First-principles data

Q: What does LDA give for an antiparallel bilayer of boron phosphide in Ab Ba stacking (sites lettered from the bottom, anions in capitals) (remark: not checked against measurements)?
A: The vacuum-aligned VBM (upper-side vacuum) is -5.293 eV and the conduction band edge with respect to the vacuum level above the slab is -4.509 eV.

Q: What does PBEsol with spin-orbit coupling give for an SnS-type monolayer of SnGeSeTe (Ge and Te above, Sn and Se below) (relaxed from a polar start) (remark: not checked against measurements)?
A: The valence band maximum relative to the vacuum above, at 0.80 of the way from Γ to X is -4.270 eV and the conduction band minimum relative to the vacuum above (at 0.11 of the way from Y to S) is -3.784 eV.

Task: estimate the r²SCAN+rVV10 result for the AbbA BaC-stacked PtSSe/GaS heterobilayer with PtSSe on top, ordered Se-Pt-S from the bottom (stacking sequence read from the bottom up, capital letters denote anions, lattice-matched by strain) (remark: not checked against measurements).
Answer: valence-band maximum (VBM) energy referenced to the upper vacuum level, at a fraction 0.20 of the path from Γ to K -6.642 eV, wavefunction weight on layer 1 from the bottom at the valence band edge E_v 7 %, wavefunction weight on layer 2 from the bottom at the valence band edge E_v 93 %, conduction-band minimum (CBM) located 0.77 of the way from Γ to K, measured from the upper-surface vacuum level -4.904 eV, layer-resolved CBM weight (layer 1, numbered bottom to top) 1 % and layer-resolved CBM weight (layer 2, numbered bottom to top) 99 %

Task: estimate the LDA result for AlInSe3 monolayer, α-In2Se3 structure, selenium-aluminum-selenium-indium-selenium from the bottom (optimized from a polar initial structure, lower metal tetrahedrally and upper metal octahedrally coordinated) (remark: not checked against measurements; another form is lower than the polar one).
Answer: vacuum-aligned VBM (upper-side vacuum) -6.311 eV and conduction band edge with respect to the vacuum level above the slab -5.328 eV